First-principles data

Zn2PBr (R3m), atomically thin sheet, 2 monolayers by DFT-HSE06 → computed smallest direct gap 0.949 eV
LaIn3 (Pm-3m), (111)-oriented surface, 8.1 Å slab by DFT-PBEsol → surface energy 0.9 J/m2